DFT results

Ga4AlP4As in Imm2, -0.8% biaxial strain in the (010) plane by r2SCAN → strain energy 1.574 meV atom⁻¹, direction-averaged in-plane stress σ<sub>ip</sub> (positive for tension) -1.529 GPa
Bi<sub>2</sub>Cl<sub>2</sub>STe in P3m1, +2% uniaxial deformation along [0001], cell otherwise fixed by r2SCAN+D3(BJ)-ATM → strain energy 0.745 meV atom⁻¹, stress along the uniaxial loading direction (positive for tension) 0.371 GPa
ordered Sn<sub>0.5</sub>Ge<sub>0.5</sub>O<sub>2</sub> in Cmmm, (001)-plane biaxial strain: +1.5% by PET-OMat-S+D3(BJ) (machine-learned potential) → strain energy 4.680 meV atom⁻¹, direction-averaged in-plane stress σ<sub>ip</sub> (positive for tension) 4.402 GPa
Ta2O5 in Pmmn, +2% uniaxial strain along [001], other dimensions held by r2SCAN → strain energy 5.629 meV atom⁻¹, stress along the uniaxial loading direction (positive for tension) 6.053 GPa
cubic antiperovskite OSnSr<sub>3</sub>, (001)-plane biaxial strain: +2.4% by N12 → strain energy 8.412 meV atom⁻¹, direction-averaged in-plane stress σ<sub>ip</sub> (positive for tension) 2.151 GPa
WRuCoNi in Pmmm, +3% biaxial strain in the (001) plane by PET-OMat-S (machine-learned potential) → strain energy 27.82 meV atom⁻¹, direction-averaged in-plane stress σ<sub>ip</sub> (positive for tension) 10.94 GPa
scheelite-type GeO<sub>4</sub>Zr, (001)-plane biaxial strain: +3% by PBEsol → strain energy 25.47 meV atom⁻¹, direction-averaged in-plane stress σ<sub>ip</sub> (positive for tension) 12.54 GPa
AlBNP in P3m1, +1.5% biaxial strain in the (0001) plane by r2SCAN → strain energy 6.944 meV atom⁻¹, direction-averaged in-plane stress σ<sub>ip</sub> (positive for tension) 6.471 GPa
CoFe<sub>2</sub>Ir<sub>6</sub> in P-31m, (0001)-plane biaxial strain: +4.5% by PET-OMat-S (machine-learned potential) → strain energy 90.27 meV atom⁻¹, direction-averaged in-plane stress σ<sub>ip</sub> (positive for tension) 21.48 GPa
wurtzite BeO in P6<sub>3</sub>mc, +1.2% [1-100] uniaxial strain by r2SCAN → strain energy 1.137 meV atom⁻¹, stress along the uniaxial loading direction (positive for tension) 4.869 GPa
AlBN<sub>2</sub> in P3m1, (0001)-plane biaxial strain: -1% by r2SCAN → strain energy 3.311 meV atom⁻¹, direction-averaged in-plane stress σ<sub>ip</sub> (positive for tension) -6.081 GPa
Pt<sub>5</sub>Rh in C2/m, +3.6% [100] uniaxial strain by SevenNet-0 (machine-learned potential) → strain energy 5.276 meV atom⁻¹, stress along the uniaxial loading direction (positive for tension) 3.126 GPa